Simulation summary

- bilayer of a-La2O3 on top of a-SiO2, O atom (bonded to 2 Si at 1.67 Å and 1 La at 2.76 Å; 2.5 Å into the amorphous SiO2 from the interface) in a stack: PBEsol ΔSCF on HSE06 geometries (remark: atoms' shifts narrowly missed their lab check; one small model of the interface; includes this model's interface dipole) core-level shift (CLS) of O 1s from its mean binding energy at interior sites of the amorphous La2O3 4.00 eV, O 1s binding-energy shift in the initial-state approximation, referenced to the mean line inside the amorphous La2O3 layer 2.25 eV, final-state contribution to the O 1s core-level shift relative to the mean line inside the amorphous La2O3 1.75 eV
- beta-Si3N4 (P63/m), interstitial Fe, charge +2, spin 2, about Ci symmetry, nucleus: Si with 4 N at 1.70 to 1.77 Å, 2.84 Å from the atom with the most spin, mean of 2 alike: DD-PBE0 on HSE06 geometries Voronoi atomic spin population ρ 0.000 electrons
- a 5-layer stack of WSe2 in AbA BcB CaC BcB AbA stacking, sites lettered from the bottom, anions in capitals: r2SCAN+rVV10 a (fixed at the monolayer value) 3.303 Å, potential step (top vacuum minus bottom vacuum) 0.0 mV, vertical electric polarisation P_2D (upwards taken as positive) 0.000 pC/m
- amorphous-phase Ga2O3, Ga atom (bonded to 5 O; 2.61 Å from the defect) at interstitial H (charge +1; as a hydroxyl; nearest metals Ga at 2.4 Å, Ga at 2.5 Å, Ga at 2.6 Å, Ga at 2.7 Å and Ga at 3.2 Å): r2SCAN (remark: not checked against measurements; a learned potential made the glass; without the cell's charged background, about 0.2 eV higher per unit of positive charge; with the core hole its sign may differ) initial-state Ga 1s core-level binding energy shift relative to the Ga average in the defect-free film -0.38 eV, initial-state ΔBE(Ga 1s) vs. the same atom without the defect 0.17 eV